Mn2SiO4 (space group Pnma), neutral Mn vacancy, site 4a at 0 0 0, Mn-rich / r²SCAN+U / total moment difference (final − initial) 7 μB